Zn4SeS3 (space group P-43m, No. 215), Nb atom occupying a Zn lattice site, an ordered alloy by r2SCAN (remark: the spin is unsure) -> Nb local moment for q = 0 (PAW sphere) 1.87 μ_B